PBE run on Fe3Co2Mn [P4/mmm], on the lattice of Fe3Co2Pt finished: mean distance to the nearest neighbour = 2.509 Å, mean distance from the Mn site to its 12 nearest neighbours = 2.678 Å
PBEsol run on TaNb7C8 [P2/m], +2% biaxial strain in the (001) plane, other dimensions held finished: mean distance to the nearest neighbour = 2.249 Å, shortest distance from Nb to its first shell of neighbours = 2.251 Å, longest distance from Nb to its first shell of neighbours = 2.263 Å